Simulation summary

An ordered monolayer of the thiol C11H24OS (R-SH → RS* + ½ H2, R = 11-hydroxyundecyl) on (100) face of bare copper (4.51 molecules per nm², 2 per cell) was studied in rev-vdW-DF2 (remark: this kind of calculation missed its lab check; without the metal adatoms that real thiolates bind), where its coating thickness t (highest atom of the surface before coating to highest atom of the monolayer, H ignored) equals 14.0 angstrom. polar orthorhombic (Pca21) Hf0.5Zr0.5O2 with Al on 12.5% of the cation sites and F on 6.25% of the anion sites (stress-free, one quasi-random Hf14Zr14Al4O60F4 cell) was studied in DFT (LDA) (remark: not checked against measurements; a more distorted form of the stress-free polar phase is lower), where its a lattice parameter equals 5.202 angstrom, its lattice constant b equals 4.951 angstrom and its cell parameter c equals 5.006 angstrom. Within RPBE at r²SCAN's lattice, the complex formed by a substitutional Bi impurity and an interstitial N atom in Si-I (charge 0, Cs symmetry, local vibrational mode: the highest of 3) is found to have a vibrational wavenumber in the harmonic approximation using a cell with 64 sites and a single k point of 999 cm⁻¹. Within DFT (r2SCAN), InP (F-43m, #216) (in shear on (111) along [1-10], other stresses relaxed) (remark: on a coarse k-mesh that may miss the band edges) is found to have a bandgap at the r2SCAN peak stress of 0.00 eV. Within r²SCAN+rVV10, the ligand transfer F* + Si(CH3)4 → CH3* + SiF(CH3)3, which hands CH3 to a top Zr atom (originally bonded to 5 F and 3 O) on fluorinated m-ZrO2(-111) with 18.0 F/nm² (1.33 nm² cell) (remark: other bonds change too; the product has a lower form; the starting site has a lower form; the surface is metastable, as it has a lower form) is found to have a bond distance of the new C–Zr bond in the final state of 2.21 angstrom. Bi on Zn's site in ZnInGaO4 (R3m) was studied in DD-RSH-CAM, where its ZPL energy for hole capture by the +1 charge state equals 2.26 eV, its dFC (hole capture, initial charge state +1) equals 0.89 eV, its average phonon energy for hole capture in charge state +1 equals 61 meV, its Huang–Rhys factor (lower bound) for hole capture in the +1 charge state equals 14.5, its classical barrier ΔEb for non-radiative hole capture in the +1 charge state equals 0.52 eV and its free-to-bound emission peak (radiative hole capture, initial q = +1) equals 1.36 eV. Within DFT (r2SCAN), an interstitial H atom in WC-type NTa (in the lowest form on its migration path) (remark: a doubtful electronic state; not checked against measurements) is found to have a defect relaxation volume of 2.4 Å³. Within RPBE, a Pt vacancy in Al2Pt (Fm-3m, #225) (remark: the same calculation in r2SCAN missed its lab check on diffusion in compounds; a lower path may exist) is found to have a migration barrier of 2.58 eV and an activation enthalpy of diffusion, ΔHf + ΔHm, at stoichiometry and 300 °C of 4.20 eV. tetragonal P42/nmc ZrO2 co-doped with Sc on 6.25% of cation sites and F on 3.12% of anion sites (stress-free, one quasi-random Zr30Sc2O62F2 cell) was studied in DFT (r2SCAN) (remark: the same calculation in r2SCAN+rVV10 missed its lab check), where its mean static relative permittivity at constant strain equals 55.5, its smallest principal value of εr^S (static) equals 18.4, its middle eigenvalue of the static dielectric tensor at fixed strain equals 69.7 and its maximum principal value of the clamped static dielectric tensor (constant strain) equals 78.3. Ti on Y's site in rhombohedral YOF (R-3m) was studied in DD-RSH-CAM (remark: this method missed its lab check), where its q_max (stable charge states) equals 1 e and its minimum stable charge state equals -1 e. Within r²SCAN+rVV10, Al_4 cluster on uncovered β-Si3N4(0001) (lowest form found, unreacted with the surface) (remark: this method missed its lab check; the surface is metastable, as it has a lower form) is found to have an energy per metal atom referenced to the bulk phase of the metal of -0.77 eV, a binding energy per atom relative to free atoms (positive = bound) of 4.51 eV and a fragmentation energy, N → 2 + 2 atoms, both fragments adsorbed of 0.47 eV. An inhibitor layer of pyrrole (bound by pyrrole + OH* → C4H4N* + H2O) on amorphous HfO2 with 6.7 OH per nm² (1.19 nm² cell) was studied in r²SCAN+rVV10 (remark: this method missed its lab check on layers' densities and losses; one patch of a glass that a learned potential made), where its reaction energy per newly adsorbed molecule as the surface density rises from 0 to 0.8 molecules/nm² equals 0.16 eV, its reaction energy per newly adsorbed molecule as the surface density rises from 0.8 to 1.7 molecules/nm² equals 0.52 eV and its reaction energy per newly adsorbed molecule as the surface density rises from 1.7 to 2.5 molecules/nm² equals 0.59 eV. A surface Al atom (bonded to 3 N, and to Cl of the adsorbate; level with the adsorbate-free surface's top heavy atom; Al-N 1.84 to 1.91 Å, Al-adsorbate Cl 2.29 Å; one of 2 alike) beside intact adsorbed HfCl4 on bare AlN(10-10) (coverage 1.08 per nm²) was studied in PBEsol ΔSCF on r²SCAN+rVV10 geometries (remark: its lab check passed, but had no case like this), where its Al 2p3/2 relative binding energy (substrate line set to zero) equals 1.16 eV. A Zn atom (bonded to 4 O; 3.85 Å from the defect) at interstitial H (charge -1; as a hydroxyl; nearest metals Zn at 2.3 Å, Zn at 2.4 Å, Zn at 2.5 Å, Zn at 2.7 Å and Zn at 2.9 Å) in amorphous oxide of In and Zn in the atomic ratio 1:3 was studied in LAK on r²SCAN geometries (remark: such values missed their lab check; a learned potential made the glass; it may ionize in a larger cell; metals trap two of the electrons, and in HSE06 such forms are almost never as stable as charge +1; includes a lasting rearrangement of the glass), where its ⁶⁷Zn NMR quadrupolar coupling parameter C_Q equals 24.6 MHz. the gas-phase reaction HfCpCl3 + cyclo[OSiH2OSiH2OSiH2OSiH2] → Hf(OSiH2OSiH2OSiH2OSiH2(cyclo[CHCHCHCHCH]))Cl3 (second reactant: a molecular model of a siloxane ring of four Si; surface modeled: silica) was studied in ωB97X-D3(BJ) (remark: another of the model's groups binds in the highest saddle, which may lie too low), where its entropy of activation at 298 K with respect to the free reactants (singlet channel, 1 bar standard state) equals -238.5 J/(mol K) and its ΔZPVE from the separated reactants to the singlet TS equals 3.1 kJ mol⁻¹. Within binary-encounter-Bethe (BEB) theory on Hartree-Fock orbitals with an ωB97M-V threshold, gaseous AuF3 (name: gold trifluoride) (remark: not checked against measurements; Hartree-Fock's electronic state may differ from DFT's) is found to have a total electron ionization (EI) cross-section maximum of 7.50 Å² and an electron energy at the peak of the ionisation cross section of 114 eV.